First-principles data

| compound | symmetry | case | functional | remark | result |
|---|---|---|---|---|---|
| rhodium metal | Fm-3m | free-standing (111) nanofilm (thickness 0.66 nm), slab of 3 atomic layers, ordered N adlayer (8 atoms/nm²) on the top surface, 300 K, transport along [1-21] | r2SCAN | not checked against measurements; magnetic here, unlike the bulk, perhaps spuriously; functionals differ widely on its moments; the adsorbed layer is unstable against desorbing as molecules | width-normalized ballistic conductance 11.6 G₀/nm; Sharvin conductance per unit area 1.37 ×10¹⁵ S/m²; ballistic conductance per unit area relative to bulk 0.593; conductivity relative to bulk at the same constant relaxation time 0.376; percentage of ballistic conductance carried by majority-spin electrons 48 %; ballistic conductance normalised by that of the bare film for the same transport direction 0.678 |
| precursor complex for the gas-phase SiH2Cl2 + SiH2 → SiH2ClSiH2Cl insertion | - | spin multiplicity 1 | r2SCAN-D4//ωB97X-D3(BJ) | not checked against measurements | ΔH(298 K) relative to separated reactants -106.8 kJ mol⁻¹ |
| dehydrated a-SiO2 surface carrying free OH groups (1.4 per nm²) alongside strained, exposed Si atoms | - | C atom (in C2H5; bonded to 3 H and C) of reacted GaEt3 (split into C4H10Ga (on O) and C2H5 (on Si)), at a coverage of 0.69/nm² | r2SCAN ΔSCF on r2SCAN+rVV10 geometries | its lab check passed, but had no case like this; one small patch, and a learned potential made the glass; the surface is metastable, as it has a lower form; other products may be lower | C 1s XPS binding energy referred to the vacuum level of the surface before adsorption and calibrated to a single measured peak 290.87 eV |
| amorphous mixed oxide of indium, gallium and zinc in the atomic proportions 1:3:6 | - | O atom (neighbours Ga at 1.79 Å (which has 4 O), Zn at 1.97 Å (4 O), Zn at 1.97 Å (5 O); 2.46 Å from the defect) at interstitial H (charge 0; as H on metal; nearest metals Ga at 1.8 Å, Ga at 2.5 Å, Zn at 2.7 Å, Zn at 3.1 Å and Zn at 3.3 Å) | r2SCAN | a learned potential made the glass; this form is never the stable one in HSE06 | s-orbital spin population in the atom's PAW sphere 0.001 electrons; on-site p spin magnetisation within the PAW radius 0.059 electrons |
| silicon (100)-(2×1) with a single hydrogen on each dimer atom | - | etch step (*Ge)2(*SiH)SiH + H2O2(g) → (*Ge)(*SiH)SiH(OH) + *Ge(OH) (H2O2 breaking the Si-Ge back bond; Ge in place of two of the site's Si neighbours), lateral cell area of 1.18 nm² | HSE06-D3(BJ)//r2SCAN+rVV10 with a ωB97M-V cluster correction | not checked against measurements | binding energy of the reactant on the surface before reaction (negative if bound) -0.26 eV; reaction energy relative to the separated reactants -3.51 eV |
| fluorinated bixbyite Y2O3(111), with 3.1 F per nm² | - | reaction Y* + 3 F* + HCl(g) → Y vacancy + YF2Cl(g) + HF(g) at a top Y atom (originally bonded to 3 O and 3 F), 1.94 nm² cell | HSE06-D3(BJ)//r2SCAN+rVV10 | r2SCAN+rVV10 missed its lab check on which materials etch | overall reaction energy per atom removed 8.49 eV |
| a-In-Zn-O (cation ratio In:Zn = 1:1) | - | O atom (bonded to 3 In and 1 Zn at 2.03 to 2.23 Å), pristine, quenched model 3 | r2SCAN | such values missed their lab check; a learned potential made the glass | NQCC C_Q for ¹⁷O -2.97 MHz; asymmetry ηQ of the quadrupole coupling tensor 0.69 |
| antiferrodistortive STO | - | V_Ti defect, charge -1, spin 1/2, about C1 symmetry, nucleus: O with 1 O at 1.32 Å and 2 Sr at 2.49 to 2.50 Å, part of the defect and with the most spin | DD-PBE0 on HSE06 geometries | this charge is never the stable one; the state is in doubt; some of the distortion may be the host's own | isotropic ¹⁷O HFCC -39.5 MHz; oxygen-17 anisotropic hyperfine constant b, defined by A∥ = a + 2b -87.2 MHz; ¹⁷O quadrupole coupling constant 16.0 MHz; N↑ − N↓ in the atom's Voronoi cell 0.506 electrons |
| amorphous HfO2 with 6.7 OH per nm² | - | (cyclopentadienyl)tris(dimethylamido)hafnium adsorbed on a full inhibitor layer of bis(dimethylamino)dimethylsilane (bound by SiMe2(NMe2)2 + H* → SiC4H12N* + C2H7N; 1.7 per nm²), less one molecule per cell,, 1.19 nm² cell, gas at 10 Pa | transition-state theory on r2SCAN+rVV10 | not checked against measurements; one patch of a glass that a learned potential made; with estimated vibrations | common logarithm of the fraction of sites occupied by the intact molecule at equilibrium at 250 °C, disregarding reactions -2.3 |
| amorphous In-Ga-Zn oxide (In:Ga:Zn = 1:1:2) | - | In atom (with a share of the trapped electrons; neighbours O at 2.05, 2.12, 2.22 and 2.36 Å; nearest metal In at 2.74 Å; 2.78 Å from the defect) at interstitial H (charge -1; as a hydroxyl; nearest metals Ga at 2.4 Å, In at 2.7 Å, In at 2.8 Å, Zn at 3.0 Å and In at 3.0 Å) | LAK on r2SCAN geometries | such values missed their lab check, which had only other elements; a learned potential made the glass; it may ionize in a larger cell; metals trap two of the electrons, and in HSE06 such forms are almost never as stable as charge +1; includes a lasting rearrangement of the glass | ¹¹⁵In nuclear quadrupole coupling constant (C_Q) -358 MHz; asymmetry ηQ of the quadrupole coupling tensor 0.58 |
| substitutional Al on the Hf site with a paired O vacancy at the 180° domain boundary on the (010) plane in polar Pca2₁ HfO2 | - | wall: locally Pbca with tetragonal pattern reversed and polar layers in register, charge: +1, defect positions: (0, 0, 0) and (0.25, -0.25, -0.25) in nonpolar parent cell, site: O (CN 3), wall area per complex: 53 Å² | r2SCAN+rVV10 | not checked against measurements; uncorrected for its images' field, which can attract the wall | defect–wall interaction energy, with attraction counted as positive -0.020 eV; energy difference between the two domains (absolute value) 0.330 eV |
| isolated neutral Fe–Zr atom pair | - | lowest electronic state found, unrestricted calculation | scalar-relativistic r2SCAN | - | total spin squared ⟨S²⟩ at an interatomic distance of 0.25 Å 0.00; total spin squared ⟨S²⟩ at an interatomic distance of 0.3 Å 2.01; total spin squared ⟨S²⟩ at an interatomic distance of 0.35 Å 2.02; total spin squared ⟨S²⟩ at an interatomic distance of 0.4 Å 2.01; total spin squared ⟨S²⟩ at an interatomic distance of 0.45 Å 2.01; total spin squared ⟨S²⟩ at an interatomic distance of 0.5 Å 2.18 |
| a-Si4O5N2 | - | one He atom, single-cell bottleneck in a ring containing 8 silicon, 3 nitrogen and 5 oxygen atoms, center-to-nearest-atom distance 1.98 Å in the pristine glass, closest approach 2.21 Å between He and O | transition-state theory on r2SCAN+rVV10 | not checked against measurements; a learned potential made the glass; uncertain by an order of magnitude or more; a real film may be far more permeable | log₁₀[P/(mol m⁻¹ s⁻¹ Pa⁻¹)] (that cell, dilute gas, 25 °C) -21.5; log₁₀[P/(mol m⁻¹ s⁻¹ Pa⁻¹)] (that cell, dilute gas, 200 °C) -18.4; log₁₀[P/(mol m⁻¹ s⁻¹ Pa⁻¹)] (that cell, dilute gas, 400 °C) -16.9; log₁₀[P/(mol m⁻¹ s⁻¹ Pa⁻¹)] (that cell, dilute gas, 900 °C) -15.3 |
| dissociation of adsorbed SiHOH into adsorbed OH and SiH on Si-terminated hexagonal MoSi2(10-11) | - | - | harmonic transition-state theory on RPBE//rev-vdW-DF2 | - | log10 of the rate constant of the forward reaction in s⁻¹ at 200 °C 11.2; log10 of the rate constant of the forward reaction in s⁻¹ at 300 °C 11.5; log10 of the rate constant of the forward reaction in s⁻¹ at 400 °C 11.7; log10 of the reverse rate constant in s⁻¹ at 300 °C, per site at unit coverages 9.2 |
| bare Cu(111) slab | - | reaction Ru(EtCp)2 → Ru(EtCp)* + EtCp* (Ru(EtCp)2 = bis(ethylcyclopentadienyl)ruthenium) at a full inhibitor layer of trichloro(propyl)silane (bound by Si(nPr)Cl3 → SiC3H7Cl2* + Cl*; 2.0 per nm²), less one molecule per cell,, lateral cell area: 1.48 nm² | rev-vdW-DF2//r2SCAN+rVV10 | not checked against measurements; an unconfirmed saddle; the inhibitors move aside, over an unknown barrier | ΔE‡ relative to the separated reactants 0.24 eV; surface reaction barrier starting from the adsorbed state 1.31 eV; transition-state destabilization by the inhibitor (positive if raised), inhibited minus uninhibited surface at their respective best sites 0.14 eV |
| Ru(dmbd)(CO)2(g) + HI(g) → RuH(dmbd)I(CO)2(g) (oxidative addition) | - | dmbd: 2,3-dimethylbutadiene | ωB97X-D3(BJ) | a species has a lower, rearranged form; the path may end in a higher isomer of the product | Hirshfeld charge of the ruthenium atom in the product 0.28 e |